Computed values

amorphous Ga-Zn oxide (Ga:Zn = 5:1), Ga atom (bonded to 4 O; 3.82 Å from the defect) at an O vacancy holding two H (charge 0; as two H on metals; the missing O was bonded to 2 Ga and 1 Zn; nearest metals Ga at 1.7 Å, Ga at 1.9 Å, Zn at 2.0 Å, Ga at 3.0 Å and Ga at 3.2 Å); HSE06 on r2SCAN geometries (remark: such values missed their lab check; a learned potential made the glass); ⁷¹Ga quadrupolar coupling constant C_Q -13.2 MHz
indium gallium oxide (amorphous, 1 In per 2 Ga), Ga atom (bonded to 4 O; 2.41 Å from the defect) at an O vacancy (charge +2; the missing O was bonded to 1 In and 2 Ga; nearest metals Ga at 2.4 Å, In at 2.5 Å, Ga at 2.5 Å, In at 3.1 Å and Ga at 3.6 Å); r2SCAN meta-GGA (remark: such values missed their lab check; a learned potential made the glass; includes a lasting rearrangement of the glass); ⁷¹Ga quadrupolar coupling constant C_Q 24.1 MHz; electric-field-gradient (EFG) asymmetry η 0.60
amorphous In-Ga-Zn-O (In:Ga:Zn = 1:4:1), Ga atom (bonded to 5 O at 1.87 to 2.06 Å), sample 5, generated by quenching, no defect introduced; r2SCAN with semicore states (remark: such values missed their lab check; a learned potential made the glass); ⁷¹Ga quadrupolar coupling constant C_Q 22.0 MHz
indium gallium oxide (amorphous, 1 In per 5 Ga), Ga atom (bonded to 5 O at 1.88 to 1.97 Å), sample 7, generated by quenching, no defect introduced; LAK on r2SCAN geometries (remark: such values missed their lab check; a learned potential made the glass); ⁷¹Ga quadrupolar coupling constant C_Q 19.6 MHz
gallium zinc oxide (amorphous, 1 Ga per 1 Zn), Ga atom (bonded to 4 O; 2.99 Å from the defect) at an O vacancy with one H 2.2 Å away (charge -1; as H on metal; the missing O was bonded to 2 Ga and 2 Zn; the metals nearest to the vacant site are Ga at 1.4 Å, Ga at 1.6 Å, Zn at 2.1 Å, Zn at 2.6 Å and Zn at 2.7 Å); HSE06 on r2SCAN geometries (remark: such values missed their lab check; a learned potential made the glass; metals trap two of the electrons); ⁷¹Ga quadrupolar coupling constant C_Q -19.0 MHz
amorphous In-Ga-Zn oxide (In:Ga:Zn = 2:3:1), Ga atom (with a share of the trapped electrons; neighbours O at 1.91, 1.92 and 1.93 Å; nearest metal Ga at 2.47 Å; 2.02 Å from the defect) at an O vacancy (charge 0; the missing O was bonded to 2 Ga and 1 Zn; nearest metals Ga at 0.9 Å, Ga at 2.0 Å, Zn at 2.2 Å, Zn at 2.9 Å and Ga at 3.2 Å); r2SCAN meta-GGA (remark: such values missed their lab check; a learned potential made the glass; includes a lasting rearrangement of the glass; the sign means little, as η is near 1); ⁷¹Ga quadrupolar coupling constant C_Q 21.8 MHz; electric-field-gradient (EFG) asymmetry η 0.94
Ga2O3 with an amorphous structure, Ga atom (bonded to 4 O; 3.15 Å from the defect) at interstitial H (charge -1; as a hydroxyl; nearest metals Ga at 2.4 Å, Ga at 2.6 Å, Ga at 2.8 Å, Ga at 2.8 Å and Ga at 2.9 Å); LAK on r2SCAN geometries (remark: such values missed their lab check; a learned potential made the glass; metals trap two of the electrons); ⁷¹Ga quadrupolar coupling constant C_Q 29.0 MHz
amorphous InGaZnO4 (cooled at 3 K/ps), Ga atom (neighbours O at 1.82, 1.83, 1.88 and 1.96 Å; nearest metal Zn at 2.91 Å; 2.09 Å from the defect) at an O vacancy (charge +2; the missing O was bonded to 2 In and 1 Ga; nearest metals In at 2.0 Å, Ga at 2.1 Å, Ga at 2.5 Å, In at 2.7 Å and Ga at 3.3 Å); HSE06 on r2SCAN geometries (remark: such values missed their lab check; a learned potential made the glass); ⁷¹Ga quadrupolar coupling constant C_Q 33.5 MHz; electric-field-gradient (EFG) asymmetry η 0.74
gallium zinc oxide (amorphous, 1 Ga per 2 Zn), Ga atom (bonded to 4 O at 1.83 to 1.87 Å) (the highest in coupling of 3 such), sample 5, generated by quenching, no defect introduced; LAK on r2SCAN geometries (remark: such values missed their lab check; a learned potential made the glass); ⁷¹Ga quadrupolar coupling constant C_Q 16.1 MHz
gallium zinc oxide (amorphous, 1 Ga per 5 Zn), Ga atom (bonded to 4 O; 3.38 Å from the defect) at an O vacancy holding two H (charge 0; as two H on metals; the missing O was bonded to 2 Ga and 1 Zn; nearest metals Ga at 1.8 Å, Zn at 2.0 Å, Ga at 2.8 Å, Zn at 3.2 Å and Zn at 3.3 Å); HSE06 on r2SCAN geometries (remark: such values missed their lab check; a learned potential made the glass; includes a lasting rearrangement of the glass); ⁷¹Ga quadrupolar coupling constant C_Q 9.4 MHz
amorphous In-Ga-Zn-O (In:Ga:Zn = 3:2:1), Ga atom (bonded to 4 O at 1.79 to 1.90 Å), sample 4, generated by quenching, no defect introduced; LAK on r2SCAN geometries (remark: such values missed their lab check; a learned potential made the glass); ⁷¹Ga quadrupolar coupling constant C_Q 22.4 MHz
amorphous In-Ga-Zn oxide (In:Ga:Zn = 1:2:1), Ga atom (neighbours O at 1.82, 1.88 and 1.94 Å; H at 1.60 Å; nearest metal Zn at 3.15 Å; 1.6 Å from the defect) at an O vacancy holding one H (charge +1; as H on metal; the missing O was bonded to 1 In, 1 Ga and 1 Zn; nearest metals Ga at 1.8 Å, Zn at 2.3 Å, In at 2.6 Å, Ga at 3.2 Å and Zn at 3.3 Å); r2SCAN meta-GGA (remark: such values missed their lab check; a learned potential made the glass); ⁷¹Ga quadrupolar coupling constant C_Q -18.0 MHz; electric-field-gradient (EFG) asymmetry η 0.65
indium gallium oxide (amorphous, 1 In per 1 Ga), Ga atom (with a share of the trapped electrons; neighbours O at 1.90, 1.92 and 1.94 Å; nearest metal In at 2.65 Å; 1.74 Å from the defect) at an O vacancy with one H 3.2 Å away (charge -1; as H on metal; the missing O was bonded to 1 In and 2 Ga; the metals nearest to the vacant site are In at 1.7 Å, Ga at 1.7 Å, Ga at 2.2 Å, Ga at 2.6 Å and Ga at 3.5 Å); HSE06 on r2SCAN geometries (remark: such values missed their lab check; a learned potential made the glass; metals trap two of the electrons, and in HSE06 such forms are almost never as stable as charge +1; includes a lasting rearrangement of the glass); ⁷¹Ga quadrupolar coupling constant C_Q -25.5 MHz; electric-field-gradient (EFG) asymmetry η 0.54
gallium zinc oxide (amorphous, 2 Ga per 1 Zn), Ga atom (bonded to 4 O; 2.51 Å from the defect) at interstitial H (charge -1; as H on metal; nearest metals Ga at 1.5 Å, Ga at 2.5 Å, Ga at 2.8 Å, Ga at 3.0 Å and Ga at 3.1 Å); HSE06 on r2SCAN geometries (remark: such values missed their lab check; a learned potential made the glass; usually not the lowest form at this charge); ⁷¹Ga quadrupolar coupling constant C_Q -7.6 MHz
amorphous In-Ga-Zn oxide (In:Ga:Zn = 1:3:6), Ga atom (neighbours O at 1.83, 1.85, 1.88 and 2.00 Å; nearest metal Zn at 3.10 Å; 2.0 Å from the defect) at an O vacancy (charge +2; the missing O was bonded to 1 Ga and 3 Zn; nearest metals Ga at 2.0 Å, Zn at 2.1 Å, Zn at 2.7 Å, Zn at 2.8 Å and Ga at 3.4 Å); HSE06 on r2SCAN geometries (remark: such values missed their lab check; a learned potential made the glass); ⁷¹Ga quadrupolar coupling constant C_Q 21.2 MHz; electric-field-gradient (EFG) asymmetry η 0.41